First-principles data

We ran DFT (r2SCAN) on an O atom (neighbours Zn at 1.87 Å (which has 3 O), Ga at 1.94 Å (5 O), In at 2.18 Å (6 O), Ga at 2.20 Å (5 O); 2.79 Å from the defect) at an O vacancy (charge +2; the missing O was bonded to 1 Ga and 2 Zn; nearest metals Zn at 2.2 Å, Zn at 2.4 Å, Ga at 2.5 Å, Ga at 2.7 Å and Ga at 2.7 Å) in a-InGaZnO4 model prepared by cooling at 270 K/ps (remark: such values missed their lab check; a learned potential made the glass; includes a lasting rearrangement of the glass) and found that its quadrupole coupling C_Q of ¹⁷O is 0.88 MHz and its field-gradient asymmetry η is 0.68. When an O atom (bonded to 3 In and 1 Ga at 1.82 to 2.34 Å) in amorphous oxide of In and Ga in the atomic ratio 3:1 (pristine, quenched model 3) is calculated with r2SCAN with semicore states (remark: such values missed their lab check; a learned potential made the glass), the quadrupole coupling C_Q of ¹⁷O is -1.82 MHz. When an O atom (bonded to 4 Zn; 3.05 Å from the defect) at an O vacancy (charge 0; the missing O was bonded to 4 Zn; nearest metals Zn at 1.5 Å, Zn at 1.5 Å, Zn at 1.8 Å, Ga at 2.9 Å and Zn at 3.0 Å) in amorphous oxide of Ga and Zn in the atomic ratio 1:2 is calculated with HSE06 on r2SCAN geometries (remark: such values missed their lab check; a learned potential made the glass), the quadrupole coupling C_Q of ¹⁷O is -2.92 MHz. When an O atom (bonded to 1 In, 1 Ga and 2 Zn; 2.01 Å from the defect) at interstitial H (charge +1; as a hydroxyl; nearest metals Zn at 2.4 Å, Zn at 2.5 Å, In at 2.6 Å, Ga at 2.6 Å and In at 2.7 Å) in amorphous In-Ga-Zn-O (In:Ga:Zn = 1:3:2) is calculated with DFT (r2SCAN) (remark: such values missed their lab check; a learned potential made the glass), the quadrupole coupling C_Q of ¹⁷O is 2.60 MHz and the field-gradient asymmetry η is 0.32. We ran LAK on r2SCAN geometries on an O atom (bonded to 4 In at 2.12 to 2.35 Å) in amorphous In-Ga oxide (In:Ga = 1:1) (defect-free, quenched sample 1) (remark: such values missed their lab check; a learned potential made the glass; the sign means little, as η is near 1) and found that its quadrupole coupling C_Q of ¹⁷O is -2.19 MHz. When an O atom (bonded to 3 In and 1 Ga at 1.88 to 2.47 Å) in amorphous In-Ga-Zn-O (In:Ga:Zn = 3:1:1) (pristine, quenched model 1) is calculated with HSE06 on r2SCAN geometries (remark: such values missed their lab check; a learned potential made the glass), the quadrupole coupling C_Q of ¹⁷O is 3.26 MHz. We ran r2SCAN with semicore states on an O atom (bonded to 3 Ga at 1.80 to 1.91 Å) in amorphous In-Ga-Zn-O (In:Ga:Zn = 1:2:1) (pristine, quenched model 1) (remark: such values missed their lab check; a learned potential made the glass) and found that its quadrupole coupling C_Q of ¹⁷O is 5.31 MHz. We ran DFT (r2SCAN) on an O atom (bonded to 2 In and 1 Ga; to 3 In and 1 Ga without the defect; 3.80 Å from the defect) at interstitial H (charge -1; as a hydroxyl; nearest metals Zn at 2.3 Å, Ga at 2.4 Å, In at 2.6 Å, In at 2.6 Å and In at 2.9 Å) in amorphous In-Ga-Zn-O (In:Ga:Zn = 10:1:1) (remark: such values missed their lab check; a learned potential made the glass; it may ionize in a larger cell; metals trap two of the electrons, and in HSE06 such forms are almost never as stable as charge +1; includes a lasting rearrangement of the glass) and found that its quadrupole coupling C_Q of ¹⁷O is 5.79 MHz and its field-gradient asymmetry η is 0.38. When an O atom (bonded to 3 In at 2.14 to 2.15 Å) in a-In2O3 (pristine, quenched model 1) is calculated with DFT (r2SCAN) (remark: such values missed their lab check; a learned potential made the glass), the quadrupole coupling C_Q of ¹⁷O is 3.83 MHz and the field-gradient asymmetry η is 0.39. We ran DFT (r2SCAN) on an O atom (bonded to 2 In and 2 Zn; to 1 In and 2 Zn without the defect; 3.28 Å from the defect) at an O vacancy (charge +2; the missing O was bonded to 1 In, 1 Ga and 2 Zn; nearest metals Zn at 1.8 Å, In at 2.3 Å, Zn at 2.5 Å, Zn at 3.0 Å and Ga at 3.1 Å) in amorphous In-Ga-Zn-O (In:Ga:Zn = 1:1:2) (remark: such values missed their lab check; a learned potential made the glass; includes a lasting rearrangement of the glass) and found that its quadrupole coupling C_Q of ¹⁷O is 1.95 MHz and its field-gradient asymmetry η is 0.77. We ran LAK on r2SCAN geometries on an O atom (bonded to 3 In and 1 Zn; 2.78 Å from the defect) at interstitial H (charge -1; as a hydroxyl; nearest metals In at 2.3 Å, In at 2.4 Å, In at 2.4 Å, In at 2.8 Å and In at 2.9 Å) in amorphous In-Ga-Zn-O (In:Ga:Zn = 3:1:2) (remark: such values missed their lab check; a learned potential made the glass; it may ionize in a larger cell; metals trap two of the electrons, and in HSE06 such forms are almost never as stable as charge +1) and found that its quadrupole coupling C_Q of ¹⁷O is -2.29 MHz. When an O atom (bonded to 4 Zn at 1.93 to 2.02 Å) in amorphous oxide of In and Zn in the atomic ratio 1:5 (pristine, quenched model 1) is calculated with HSE06 on r2SCAN geometries (remark: such values missed their lab check; a learned potential made the glass), the quadrupole coupling C_Q of ¹⁷O is 2.16 MHz. We ran DFT (r2SCAN) on an O atom (bonded to 1 Ga and 2 Zn at 1.90 to 1.95 Å) in amorphous oxide of Ga and Zn in the atomic ratio 2:1 (pristine, quenched model 2) (remark: such values missed their lab check; a learned potential made the glass) and found that its quadrupole coupling C_Q of ¹⁷O is 4.07 MHz and its field-gradient asymmetry η is 0.42. We ran DFT (r2SCAN) on an O atom (bonded to 3 Zn; to 4 Zn without the defect; 3.34 Å from the defect) at an O vacancy holding one H (charge -1; as H on metal; the missing O was bonded to 1 Ga and 2 Zn; nearest metals Zn at 1.6 Å, Zn at 1.7 Å, Zn at 2.1 Å, Zn at 2.2 Å and Zn at 3.3 Å) in amorphous In-Ga-Zn-O (In:Ga:Zn = 1:1:4) (remark: such values missed their lab check; a learned potential made the glass; it may ionize in a larger cell; metals trap two of the electrons, and in HSE06 such forms are almost never as stable as charge +1; includes a lasting rearrangement of the glass) and found that its quadrupole coupling C_Q of ¹⁷O is 4.34 MHz and its field-gradient asymmetry η is 0.54. When an O atom (neighbours Ga at 1.82 Å (which has 4 O), Ga at 1.87 Å (4 O), Zn at 2.05 Å (4 O); 3.23 Å from the defect) at an O vacancy holding one H (charge +1; as H on metal; the missing O was bonded to 1 In and 2 Ga; nearest metals Ga at 1.8 Å, In at 2.3 Å, Ga at 2.7 Å, In at 3.6 Å and In at 3.6 Å) in amorphous In-Ga-Zn-O (In:Ga:Zn = 4:1:1) is calculated with DFT (r2SCAN) (remark: such values missed their lab check; a learned potential made the glass), the quadrupole coupling C_Q of ¹⁷O is 5.23 MHz and the field-gradient asymmetry η is 0.45.